First-principles data

compound, symmetry, system, theory, result
Al4PAs3, #115, +2% biaxial strain in the (001) plane, PBEsol, energy difference ΔE with respect to the unstrained lattice 5.867 meV atom⁻¹; average in-plane stress (tensile positive) 2.095 GPa
AlBN2, #6, -1.5% biaxial strain in the (100) plane, rev-vdW-DF2, energy difference ΔE with respect to the unstrained lattice 4.218 meV atom⁻¹; average in-plane stress (tensile positive) -4.771 GPa
Mo3Ta, #71, +4.5% shear strain between [010] and [001], EAM (force field), energy difference ΔE with respect to the unstrained lattice 11.25 meV atom⁻¹; τ_shear 4.897 GPa
BSi2As, #122, +1% biaxial strain in the (100) plane, Hartree-Fock, energy difference ΔE with respect to the unstrained lattice 2.783 meV atom⁻¹; average in-plane stress (tensile positive) 2.616 GPa
D023 InPd3, -, +1% biaxial strain in the (100) plane, PBEsol, energy difference ΔE with respect to the unstrained lattice 1.849 meV atom⁻¹; average in-plane stress (tensile positive) 1.831 GPa
gray tin (Sn), -, +6.75% shear strain between [110] and [001], GFN1-xTB (tight binding), energy difference ΔE with respect to the unstrained lattice 12.75 meV atom⁻¹; τ_shear 1.557 GPa
AlGa3PAs3, #156, -2% biaxial strain in the (0001) plane, PBEsol, energy difference ΔE with respect to the unstrained lattice 9.843 meV atom⁻¹; average in-plane stress (tensile positive) -3.692 GPa
NbBiO4, #36, +1.5% uniaxial strain along [010], SevenNet-0 (machine-learned potential), energy difference ΔE with respect to the unstrained lattice 0.675 meV atom⁻¹; tension-positive uniaxial stress 0.954 GPa
Ru, -, -2% uniaxial strain along [1-100], GFN1-xTB (tight binding), energy difference ΔE with respect to the unstrained lattice 6.777 meV atom⁻¹; tension-positive uniaxial stress -8.161 GPa
Cu2LiKBr4, #23, -1% uniaxial strain along [010], CHGNet 0.3.0 (machine-learned potential), energy difference ΔE with respect to the unstrained lattice 0.106 meV atom⁻¹; tension-positive uniaxial stress -0.124 GPa
SrBa3C8, #5, +5.4% shear strain between [100] and [010], r2SCAN, energy difference ΔE with respect to the unstrained lattice 5.815 meV atom⁻¹; τ_shear 1.520 GPa
Cd5MgS6, #8, -2.4% biaxial strain in the (010) plane, PBEsol, energy difference ΔE with respect to the unstrained lattice 7.630 meV atom⁻¹; average in-plane stress (tensile positive) -2.065 GPa